| Formula | Case | Method | Remark | Mean length of the N-Al bonds to the surface [Å] | Mean Bader charge of a molecule's largest adsorbed fragment [e] | Change in the cell's dipole moment from the uninhibited surface (positive if its positive end points outward) [e Å] |
|---|---|---|---|---|---|---|
| a-Al2O3 with an OH site density of 7.2 sites/nm² | full inhibitor layer of (3-aminopropyl)triethoxysilane (bound by APTES + OH* → SiC9H22NO3* + H2O), 1.11 nm² slab cell, inhibitor loading 2.7 molecules/nm² | r2SCAN+rVV10 | another form of the layer is likelier; one patch of a glass that a learned potential made; some protons have moved; the full layer is unfavourable at 200 °C and 100 Pa; the slab has a lower form | 2.01 | -0.56 | 0.62 |